Compound & Symmetry & Functional & Remark & Formation energy from the elements [eV/atom] \\
\hline
ordered In₀.₅Al₀.₂₅Ga₀.₂₅S₀.₂₅Se₀.₇₅ & Cm, #8 & PET-OMat-S+D3(BJ) (machine-learned potential) & - & -0.59 \\
PbZn₃S₂Se₂ & Pm, #6 & DFT (LDA) & doubtful: it includes the strain energy of another functional's geometry & -0.58 \\
YRhAgZn & F4̄3m, #216 & hybrid DFT (HSE06) & - & -0.46 \\
Na₂In₃Br₅ & C2/m, #12 & MACE-MPA-0 (machine-learned potential) & - & -1.15 \\
AgCuIn₂ & Amm2, #38 & rev-vdW-DF2 & doubtful: it includes the strain energy of another functional's geometry & 0.05 \\
AgGa2AsTe2 & I-4m2 & DFT (r2SCAN) & - & -0.34 \\
ordered Mg₀.₂₅Cd₀.₇₅S₀.₂₅Te₀.₇₅ & Pm, #6 & LAK & doubtful: it includes the strain energy of another functional's geometry & -0.76 \\
WAu₅ & Cmmm, #65 & OFR2 & - & 0.37 \\
YHfRuIr & I4/mmm, #139 & r2SCAN+SOC & - & -0.82 \\
In₅Sb₃Se₃ & Pmm2, #25 & hybrid DFT (HSE06) & - & -0.38 \\
ordered In₁.₅Ga₀.₅S₂Te & P1, #1 & PET-OMat-S (machine-learned potential) & - & -0.48 \\
ZrMo₃S₄Se₂Te₂ & P1, #1 & rVV10 & doubtful: it relaxed to a cell whose proportions differ from the given one's by over 8% & -0.75 \\